- triclinic K₂H₇P₃O₉ (No. 2): r2SCAN mean Bader charge (K) 0.90 e, mean Bader charge (H) 0.13 e, mean Bader charge (P) 3.66 e, mean Bader charge (O) -1.52 e
- orthorhombic K₃Au₅Pb (No. 74): r2SCAN mean Bader charge (K) 0.77 e, mean Bader charge (Au) -0.46 e, mean Bader charge (Pb) -0.01 e
- FrRbTeF6 (P3): r2SCAN mean Bader charge (Fr) 0.95 e, mean Bader charge (Rb) 0.92 e, mean Bader charge (Te) 2.74 e, mean Bader charge (F) -0.77 e
- monoclinic Sr₄AsPCl₂ (No. 10): r2SCAN+rVV10 mean Bader charge (Sr) 1.46 e, mean Bader charge (As) -2.00 e, mean Bader charge (P) -2.04 e, mean Bader charge (Cl) -0.91 e
- tetragonal Mg₄AgAu₅ (No. 123): r2SCAN mean Bader charge (Mg) 1.62 e, mean Bader charge (Ag) 0.16 e, mean Bader charge (Au) -1.33 e
- triclinic C₁₄H₁₂Br₄Hg₂N₄ (No. 2): r2SCAN+rVV10 mean Bader charge (Hg) 0.77 e, mean Bader charge (C) 0.15 e, mean Bader charge (N) -0.73 e, mean Bader charge (H) 0.08 e, mean Bader charge (Br) -0.42 e
- monoclinic Ba₈Fe₃N₈ (No. 12): r2SCAN mean Bader charge (Ba) 1.32 e, mean Bader charge (Fe) 0.61 e, mean Bader charge (N) -1.55 e
- tetragonal CuGa₂S₄ (No. 111): r2SCAN mean Bader charge (Cu) 0.66 e, mean Bader charge (Ga) 1.30 e, mean Bader charge (S) -0.82 e
- orthorhombic Fe₂Ge (No. 62): r2SCAN mean Bader charge (Fe) 0.17 e, mean Bader charge (Ge) -0.34 e
- tetragonal Zr₄NbC₄ (No. 87): r2SCAN mean Bader charge (Zr) 1.81 e, mean Bader charge (Nb) 1.02 e, mean Bader charge (C) -2.07 e
- monoclinic Y₆SnAs₃S₂ (No. 12): r2SCAN mean Bader charge (Y) 1.78 e, mean Bader charge (Sn) -1.85 e, mean Bader charge (As) -1.90 e, mean Bader charge (S) -1.57 e
- hexagonal Zr₆AgBi₂ (No. 189): r2SCAN mean Bader charge (Zr) 0.93 e, mean Bader charge (Ag) -2.12 e, mean Bader charge (Bi) -1.73 e
- La2NiGa4Sn2 (I4/mmm): r2SCAN mean Bader charge (La) 1.32 e, mean Bader charge (Ni) -0.35 e, mean Bader charge (Ga) -0.34 e, mean Bader charge (Sn) -0.47 e
- monoclinic Re₂SbO₆ (No. 15): r2SCAN mean Bader charge (Re) 2.37 e, mean Bader charge (Sb) 2.04 e, mean Bader charge (O) -1.13 e
- rhombohedral Cs₄Sc₃NpSe₈ (No. 166): r2SCAN+rVV10 mean Bader charge (Cs) 0.76 e, mean Bader charge (Sc) 1.83 e, mean Bader charge (Np) 1.79 e, mean Bader charge (Se) -1.29 e
- hexagonal La₂Ni₇Ga₁₂ (No. 174): r2SCAN mean Bader charge (La) 1.48 e, mean Bader charge (Ni) -0.55 e, mean Bader charge (Ga) 0.07 e
- tetragonal Rb₂ZnSnSe₄ (No. 121): r2SCAN+rVV10 mean Bader charge (Rb) 0.80 e, mean Bader charge (Zn) 0.81 e, mean Bader charge (Sn) 1.27 e, mean Bader charge (Se) -0.92 e
- cubic Y₁₂Fe₆Sn (No. 204): r2SCAN mean Bader charge (Y) 1.18 e, mean Bader charge (Fe) -1.82 e, mean Bader charge (Sn) -2.44 e
- C11H11N3O7 (P-1): r2SCAN+rVV10 mean Bader charge (C) 0.80 e, mean Bader charge (H) 0.34 e, mean Bader charge (O) -1.24 e, mean Bader charge (N) -1.29 e
- Y3ZnIn3Ge2 (P-62m): r2SCAN mean Bader charge (Y) 1.56 e, mean Bader charge (Zn) -0.53 e, mean Bader charge (In) -0.36 e, mean Bader charge (Ge) -1.53 e
- orthorhombic IrIn₅ (No. 51): r2SCAN mean Bader charge (Ir) -1.31 e, mean Bader charge (In) 0.26 e
- Sr2Pt3AuIn4 (P-4m2): r2SCAN mean Bader charge (Sr) 1.47 e, mean Bader charge (Pt) -1.34 e, mean Bader charge (Au) -0.91 e, mean Bader charge (In) 0.50 e
- Ho10Mn13C18 (I-43m): r2SCAN mean Bader charge (Ho) 1.79 e, mean Bader charge (Mn) 0.59 e, mean Bader charge (C) -1.42 e
- triclinic Al₂₃B₅₀ (No. 2): r2SCAN mean Bader charge (Al) 2.35 e, mean Bader charge (B) -1.08 e